## the gas-phase dissociation PH2(SiH3) → PH(SiH3) + H
r²SCAN-D4//ωB97X-D3(BJ) results
remark: not checked against measurements
0 K bond dissociation energy: 3.33 eV

## benzaldehyde adsorbed on Si(100)-(2×1), with one H on each dimer atom, coverage 0.85 per nm², reacted: C7H7O (with H from the surface, on Si)
RPBE-D3//r²SCAN+rVV10 results
remark: not checked against measurements; other products may be lower
reactive adsorption energy from the gas (negative if exothermic): -1.40 eV

## a free-standing (110) film of 6 cation layers cut from tetragonal (P42/nmc) Hf0.5Zr0.5O2, indexed on a 3.6 × 3.6 × 5.2 Å cell, Hf and Zr in alternate planes, with 2 NH3 taken up on each face per 26 Å² cell
one-shot HSE06 on r²SCAN+rVV10 orbitals and geometries results
remark: not checked against measurements; it may have no barrier to the lower form; sensitive to the arrangement of H; only metastable; the k-mesh can miss a band edge
IP (average of both sides): 5.61 eV
depth of the conduction band minimum below the vacuum level, averaged over both faces: 0.61 eV
theoretical energy band gap (counting any surface states): 4.99 eV

## Ir(111) surface with a 1/4 ML (2×2) oxygen overlayer in fcc hollow sites, C atom (in C3H5O; bonded to 2 H and 2 C) of reacted EtCOOH (split into C3H5O (on Ir and O) and OH (on Ir)), at a coverage of 0.98/nm²
r²SCAN on r²SCAN+rVV10 geometries results
remark: other products may be lower
ground-state partial charge on C from Bader analysis: 0.04 e
net Bader charge of the core-ionized carbon atom, core-hole charge included: -1.08 e
gain in QTAIM electron population of the adsorbate due to the core hole (exaggerates the charge transfer): 0.49

## alpha-quartz germanium(IV) oxide, tungsten in an interstitial position, growth conditions chosen to minimise the dopant's formation energy, W chemical potential -1.38 eV referenced to the element
r²SCAN with HSE06 band edges results
remark: a lower state may be missing; not checked against measurements
defect formation energy of the +2 charge state for EF at the valence band edge: -2.95 eV

## the reaction W(CH3C(CH2)(CH3)N)((CH3)3CN)(N(CH3)2)2* → W((CH3)3CN)(N(CH3)2)2* + CH3C(CH2)(CH3)N* on W(110)
harmonic transition-state theory on RPBE//rev-vdW-DF2 results
remark: no saddle, as the path falls straight to the products
log10 of the rate constant of the forward reaction in s⁻¹ at 200 °C: 10.3
log10 of the rate constant of the forward reaction in s⁻¹ at 300 °C: 10.8
log10 of the rate constant of the forward reaction in s⁻¹ at 400 °C: 11.1
log10 of the reverse rate constant in s⁻¹ at 300 °C, per site at unit coverages: -4.4

## Ru(0001), with a full layer of H in fcc hollows, O atom (in H2O2; bonded to H and O, and to Ru of the surface) of reacted O3 (split into H2O2 (with H2 from the slab, on Ru) and O (on Ru)), coverage 0.99 per nm²
PBEsol ΔSCF on r²SCAN+rVV10 geometries results
remark: not checked against measurements; other products may be lower
O 1s core-level shift (CLS) in binding energy from O bonded to O in the free O3 molecule, after addition of the adsorbate-free work function: -3.82 eV

## hydroxylated anatase TiO2(001), with 4.7 terminal OH per nm², Cl atom (in ClMoO2; bonded to Mo) of the adsorbed product of the step O-H* + MoO2Cl2 → O-MoO2Cl* + HCl, coverage 0.78 per nm²
r²SCAN+rVV10 results
remark: the real surface's full reconstruction is left out; the product may have lower forms
bond length d(Cl-Mo): 2.25 Å
height above the topmost non-hydrogen atom of the adsorbate-free surface: 2.8 Å

## tetragonal (P42/nmc) ZrO2 with Sr on 3.12% of the cation sites and W on 3.12% of the cation sites, stress-free, one quasi-random Zr30SrWO64 cell
r²SCAN+rVV10 results
mean Z* of Sr: 2.57 e
mean Z* of Zr: 5.45 e
mean Z* of W: 6.15 e
mean Z* of O: -2.69 e

## β-Si3N4 (P63/m), vacancy of N next to interstitial H, charge -3, spin 1/2, on the N site with 3 Si at a mean 1.74 Å, about Cs symmetry, nucleus: Si with 4 N at 1.71 to 1.75 Å, 5.01 Å from the atom with the most spin, mean of 2 alike
PBEsol on HSE06 geometries results
remark: the isotropic part lacks core polarization
²⁹Si Fermi contact term: -70.5 MHz
silicon-29 dipolar hyperfine coupling constant (A∥ − A_iso)/2: -2.44 MHz

## atomic H adsorbed on bare α-quartz SiO2(0001), closed by siloxane bridges, surface coverage 0.70 /nm²
HSE06-D3//r²SCAN+rVV10 results
remark: not checked against measurements
binding energy to the surface (negative if bound): -0.04 eV
E_ads (vs. ½ H2): 2.23 eV

## polycrystalline fcc Ag interconnect line with 1 nm of nonconducting liner, aspect ratio of 2, T = 295 K, totally diffuse walls, grain length matching line width
PBEsol + a Boltzmann-Landauer line model results
remark: not checked against measurements; some of the line model's inputs missed their lab checks; the grain boundaries' resistance may not be converged; the grain boundaries' resistance may depend on the cell
resistance per length, 8 nm wide trench: 1560 Ω/μm
resistance per length, 10 nm wide trench: 730 Ω/μm
resistance per length, 15 nm wide trench: 201 Ω/μm
resistance per length, 20 nm wide trench: 84.6 Ω/μm
resistance per length, 50 nm wide trench: 6.76 Ω/μm
resistance per length, 12 nm wide trench: 403 Ω/μm

## m-hafnium(IV) oxide, complex of carbon replacing oxygen and carbon replacing oxygen, charge -2, on the O site with 4 Hf at 2.14 to 2.25 Å and the O site with 3 Hf at 2.04 to 2.14 Å, atom: C with 1 C at 1.55 Å and 4 Hf at 2.11 to 2.25 Å, part of the defect
r2SCAN results
ground-state q_Bader(C): -1.43 e

## zinc blende AlN with Dy on 33.3% of the cation sites, stress-free, one quasi-random Al32Dy16N48 cell
r²SCAN+rVV10 results
remark: not checked against measurements
a-axis lattice parameter: 4.651 Å

## hydroxylated monoclinic ZrO2 (-111) surface with a bridging OH density of 4.5 nm⁻², reaction O-[C3H9Si]* + MoCl5 → O-MoCl4* + [C3H9Si]Cl at a full inhibitor layer of (dimethylamino)trimethylsilane (bound by SiMe3(NMe2) + H* → SiC3H9* + C2H7N; 3.0 per nm²), less one molecule per cell,, surface cell area 1.33 nm²
rev-vdW-DF2//r²SCAN+rVV10 results
remark: not checked against measurements; other bonds change too
energy of the adsorbed products relative to the separated reactants: -2.54 eV
reaction energy to the fully separated products, referenced to the separated reactants: -2.10 eV

## wurtzite ZnO with Na on 4.17% of the cation sites and Ga on 4.17% of the cation sites, stress-free, one quasi-random Zn44Na2Ga2O48 cell
LDA results
remark: not checked against measurements
thickness-extensional coupling factor squared, k_t²: 7.8 %